Calculated properties

In the lab, Ge (Fd-3m) shows a defect level above the valence band of 0.34 eV (for Fe, double acceptor, first ionization level). Calculations on substitutional iron in diamond-cubic germanium (ground-state structure at each charge state q) with r2SCAN meta-GGA (remark: the spin is unsure; one charge would lose its carrier to a band) yield a (−/2−) thermodynamic transition level above the valence band edge of 0.50 eV, a pressure coefficient of the energy separation from the VBM up to the (-1/-2) level of 5 meV/GPa and a pressure derivative of the (-1/-2) level depth below the conduction-band minimum of 42 meV/GPa.

Calculations on the calcium-hydrogen pair (Ca<sub>La</sub>–H<sub>i</sub>) in rhombohedral perovskite lanthanum aluminum oxide (ground-state structure at each charge state q) with HSEsol (remark: the pair may not be bound; not checked against measurements) yield a (0/2−) thermodynamic transition level above the valence band edge of 4.63 eV.

With HISS, we obtain for B on Si's site next to P on Si's site in alpha-quartz SiO2 in P3221 (net spin 1 μB at charge +1 and 0 μB at charge 0, in a metastable form at charge 0) (remark: this method missed its lab check) a (+/0) thermodynamic transition level above the valence band edge of 1.28 eV and a donor ionization energy (+/0) of 7.69 eV.

With HISS, we obtain for the vacancy-hydrogen pair (V<sub>O</sub>–H<sub>i</sub>) in monoclinic hafnium dioxide in P2<sub>1</sub>/c, no. 14 (O sublattice position coordinated by 3 Hf atoms, mean separation 2.08 Å, total spin magnetization 1 μB (charge state +2), 0 μB (charge state +1), metastable state of the +2 defect) (remark: one charge is never the lowest (negative U); the pair isn't bound at some charges; the host itself traps this carrier about as well; this method missed its lab check) a (2+/+) thermodynamic transition level above the valence band edge of 0.55 eV and a (2+/+) thermodynamic transition level below the conduction band edge of 6.03 eV.

With HSE06 hybrid DFT, we obtain for the calcium-calcium pair (Ca<sub>Al</sub>–Ca<sub>Al</sub>) in α-aluminium oxide (ground-state structure at each charge state q) (remark: not checked against measurements) an acceptor ionization energy (0/−) of 1.49 eV, a pressure coefficient of the energy separation from the VBM up to the (0/-1) level of -8 meV/GPa and a pressure derivative of the (0/-1) level depth below the conduction-band minimum of 60 meV/GPa.

Calculations on interstitial Ar in HfSiO4 in I41/amd with r2SCAN with HSE06 band edges (remark: the carriers may be the host's own; a lower state may be missing; the guest may have taken a host atom's site; the host's gap may be too narrow; the carriers probably lie mostly on the host's atoms) yield a (2+/0) thermodynamic transition level above the valence band edge of 1.61 eV and a (2+/0) thermodynamic transition level below the conduction band edge of 5.63 eV.

Calculations on Ga on Mg's site next to a vacancy of Mg in MgO in Fm-3m (in its lowest form at each charge) with HSEsol (remark: not checked against measurements) yield an acceptor ionization energy (0/−) of 0.68 eV, a pressure coefficient of the energy separation from the VBM up to the (0/-1) level of 5 meV/GPa and a pressure derivative of the (0/-1) level depth below the conduction-band minimum of 58 meV/GPa.

Calculations on the magnesium-titanium pair (Mg<sub>Si</sub>–Ti<sub>Si</sub>) in 4H-carborundum (ground-state structure at each charge state q) with DD-r2SCAN (remark: the spin is unsure; not checked against measurements) yield an acceptor ionization energy (0/−) of 0.80 eV, a pressure coefficient of the energy separation from the VBM up to the (0/-1) level of 1 meV/GPa and a pressure derivative of the (0/-1) level depth below the conduction-band minimum of 2 meV/GPa.

Calculations on Ti on B's site in BN in F-43m (in its lowest form at each charge) with DD-r2SCAN (remark: not checked against measurements) yield an acceptor ionization energy (0/−) of 5.76 eV, a pressure coefficient of the energy separation from the VBM up to the (0/-1) level of 8 meV/GPa and a pressure derivative of the (0/-1) level depth below the conduction-band minimum of -4 meV/GPa.

As measured, Si (Fd-3m) has a defect level above the valence band of 0.08 eV (for Pd, double donor, substitutional). With r2SCAN with HSE06 band edges, we obtain for substitutional palladium in elemental silicon-I (remark: less sure for a partly filled d or f shell; a charge may not be stable) a (2+/+) thermodynamic transition level above the valence band edge of 0.02 eV and a (2+/+) thermodynamic transition level below the conduction band edge of 1.12 eV.

With DD-PBE0 on r2SCAN geometries, we obtain for an extra Rh atom in amorphous As2Se3 (mean over cells' lowest sites) (remark: not checked against measurements; a learned potential made the glass; the guest binds to a flaw of the glass in some cells) a (3+/+) thermodynamic transition level above the valence band edge of 0.37 eV and a (+/−) thermodynamic transition level above the valence band edge of 0.89 eV.

Calculations on one Be interstitial in carbon-doped oxide (SiCOH) with one in four bridges being CH<sub>2</sub> (ground-state site in each structural model, averaged over models) with r2SCAN+rVV10 on r2SCAN geometries (remark: not checked against measurements; the glass is a bond-switching model) yield a (2+/0) thermodynamic transition level above the valence band edge of 2.08 eV.

With r2SCAN meta-GGA, we obtain for the zinc-vacancy pair (Zn<sub>Al</sub>–V<sub>Al</sub>) in wurtzite aluminium nitride in P6<sub>3</sub>mc, no. 186 (total magnetic moment 2 μB for q = -2 and 1 μB for q = -3, metastable configuration at q = -3) (remark: the pair isn't bound at some charges; this method missed its lab check) a (2−/3−) thermodynamic transition level above the valence band edge of 2.46 eV and a (2−/3−) thermodynamic transition level below the conduction band edge of 2.44 eV.

With r2SCAN+rVV10 with HSE06 band edges, we obtain for a platinum substitutional on zinc in zinc-blende ZnTe (remark: spin-orbit coupling matters here, and is left out; less sure for a partly filled d or f shell) an acceptor ionization energy (0/−) of 1.06 eV, a (0/−) thermodynamic transition level below the conduction band edge of 1.27 eV, a (−/2−) thermodynamic transition level above the valence band edge of 1.74 eV and a (−/2−) thermodynamic transition level below the conduction band edge of 0.59 eV.

With DD-RSH-CAM, we obtain for a tantalum substitutional on magnesium in MgZnSe<sub>2</sub> in P-4m2, no. 115 (atomically ordered alloy) (remark: spin-orbit coupling matters here, and is left out; less sure for a partly filled d or f shell; a charge may not be stable) an acceptor ionization energy (0/−) of 3.73 eV and a (0/−) thermodynamic transition level below the conduction band edge of 0.02 eV.

With G₀W₀@r2SCAN + r2SCAN relaxation energies, we obtain for a silver substitutional on boron in zinc-blende boron monoarsenide (remark: less sure for a partly filled d or f shell; not converged with the cell's size; not checked against measurements) an acceptor ionization energy (0/−) of 0.97 eV.